* amorphous InGaZnO4 quenched at 3 K/ps, In atom (bonded to 5 O; 3.90 Å from the defect) at an O vacancy holding one H (charge +1; as H on metal; the missing O was bonded to 1 In, 1 Ga and 1 Zn; nearest metals In at 1.7 Å, Ga at 2.1 Å, Zn at 2.2 Å, Zn at 2.8 Å and Ga at 3.0 Å): LAK on r²SCAN geometries (remark: such values missed their lab check, which had only other elements; a learned potential made the glass) C_Q (e²qQ/h) of ¹¹⁵In 375 MHz